Computed values

Within r2SCAN, orthorhombic intermetallic SrAg6Sn6 (Immm) is found to have an average atomic basin volume of strontium from Bader analysis of 19.8 Å3, an average atomic basin volume of silver from Bader analysis of 20.0 Å3 and an average atomic basin volume of tin from Bader analysis of 25.7 Å3.

tetragonal calcium chromium cobalt phosphide CaCrCoP2 (I-4m2) was studied in r2SCAN, where its D(E_F) equals 0.43 per eV per atom.

Within r2SCAN, orthorhombic cobalt tin sulfide CoSnS (Pmn21) is found to have a L* value of 77, a CIE a* of -4, a color parameter b* of 5 and a CIELAB chroma C* of 7.

Within r2SCAN, orthorhombic Hg2Zn2O2(SO4)2·H2O (Pbcm) is found to have a computed minimum direct band gap with spin-orbit coupling of 2.70 eV.

Within r2SCAN, orthorhombic intermetallic Ca2MgPt2 (Immm) is found to have a mean Bader effective charge Q_B of Ca of 1.36 e, a mean Bader effective charge Q_B of Mg of 1.38 e and a mean Bader effective charge Q_B of Pt of -2.05 e.

Within r2SCAN, tetragonal intermetallic Zr2NbBi (P4/mmm) is found to have an average atomic basin volume of zirconium from Bader analysis of 17.7 Å3, an average atomic basin volume of niobium from Bader analysis of 23.3 Å3 and an average atomic basin volume of bismuth from Bader analysis of 29.1 Å3.

Within r2SCAN, trigonal Ta2Li2O3F6 (P3121) is found to have a nearest-neighbour bond length d(Li–F) of 1.85 Å and a nearest-neighbour bond length d(Ta–O) of 1.88 Å.

Within r2SCAN, tetragonal intermetallic Y2Rh2Pd (P4/mbm) is found to have an average interband ε₂ between 800 and 2500 nm of 32.